Within PET-MAD-S 1.6 (machine-learned potential), a neutral aluminum-on-calcium antisite defect (4-fold site) in Ca4ZnAl (P4/mmm) (24-atom host supercell, chemical potentials taken from the elemental phases) is found to have a defect formation energy of -0.1 eV.
Within r²SCAN+SOC, a neutral zirconium-on-titanium antisite defect in Zr2TiMoC4 (C2/m) (32-atom host supercell, chemical potentials taken from the elemental phases) (remark: doubtful: it includes the strain energy of another functional's geometry) is found to have a defect formation energy of 0.2 eV.
A neutral W vacancy in 2H-WTe2 (P63/mmc) (24-atom cell, Te-rich) was studied in PET-MAD-S 1.6 (machine-learned potential) (remark: doubtful: it includes the strain energy of another functional's geometry), where its defect formation energy equals 2.0 eV.
Within SCAN, a neutral tellurium vacancy in Nb5Te (Cmmm) (Nb-rich environment, 24 atoms per supercell) (remark: doubtful: it includes the strain energy of another functional's geometry) is found to have a defect formation energy of 2.8 eV.
Within DFT (PBEsol), a neutral zirconium vacancy in cubic FeZrF6 (32-atom host supercell, chemical potentials taken from the elemental phases) is found to have a defect formation energy of 10.4 eV.
Within r2SCAN meta-GGA, a neutral antimony-on-hafnium antisite defect in HfZrCSb (P6_3mc) (32-atom host supercell, chemical potentials taken from the elemental phases) is found to have a defect formation energy of 5.1 eV.
Within DFT (PBEsol), a neutral molybdenum-on-aluminum antisite defect (4-fold site) in MoCu2Al6 (P-3m1) (36-atom host supercell, chemical potentials taken from the elemental phases) (remark: doubtful: the cell's symmetry or starting geometry may have kept it from a lower structure) is found to have a defect formation energy of 2.0 eV.
Neutral interstitial tellurium in ordered Mg0.125Zn0.875Se0.125Te0.875 (Cm) (32-atom host supercell, chemical potentials taken from the elemental phases) was studied in OFR2 (remark: doubtful: it includes the strain energy of another functional's geometry), where its defect formation energy equals 2.3 eV.
Within DFT (PBEsol), neutral interstitial boron in WB4 (P6_3/mmc) (W-rich environment, 40 atoms per supercell) is found to have a defect formation energy of 3.9 eV.
Within PET-OMat-S (machine-learned potential), a neutral lead vacancy in Pb2CdS3 (P-3m1) (24-atom host supercell, chemical potentials taken from the elemental phases) is found to have a defect formation energy of 2.2 eV.
A neutral zinc vacancy (site 2 of 3) in HgZn5Te6 (P-4m2) (24-atom host supercell, chemical potentials taken from the elemental phases) was studied in DFT (PBEsol), where its defect formation energy equals 2.3 eV.
A neutral fluorine vacancy (site 2 of 6) in AuSb2F12 (P-1) (30-atom host supercell, chemical potentials taken from the elemental phases) was studied in rVV10 (remark: doubtful: a label or description may not fit the structure that was computed), where its defect formation energy equals 2.6 eV.
A neutral hydrogen vacancy in SrH4O2I2 (C2/m) (27-atom host supercell, chemical potentials taken from the elemental phases) was studied in DFT (PBEsol), where its defect formation energy equals 2.8 eV.
Within r2SCAN meta-GGA, a neutral tin vacancy (site 2 of 2) in CaSn3Se4 (Cmmm) (32-atom host supercell, chemical potentials taken from the elemental phases) is found to have a defect formation energy of 0.8 eV.
Within DFT (PBEsol), a neutral palladium vacancy (4-fold site) in Ba2Pd3AgSb4 (P-4m2) (30-atom host supercell, chemical potentials taken from the elemental phases) is found to have a defect formation energy of 1.1 eV.
A neutral boron vacancy in LaZrNi8B2 (P6/mmm) (36-atom host supercell, chemical potentials taken from the elemental phases) was studied in HSE06 hybrid DFT (remark: doubtful: it includes the strain energy of another functional's geometry), where its defect formation energy equals 1.1 eV.